Compound & Symmetry & Functional & Remark & Energy relative to the composition-weighted average of Ag$_6$InSb and Pd$_6$InSb in their I4/mmm forms [meV per atom] \\
\hline
Ag$_4$Pd$_2$InSb & Immm & MS-PBEl & doubtful: the cell and its end members may not have kept one structure & -29.00 \\